[r2SCAN] Ni3Ir in C2/m: bulk modulus = 245 GPa
[r2SCAN+U] CaMn(SO4)2 in P-3m1: bulk modulus = 80 GPa
[r2SCAN] Cu3AsSe4 in Pmn2_1: bulk modulus = 68 GPa
[r2SCAN] Y4RuZn3 in P4/mmm: bulk modulus = 74 GPa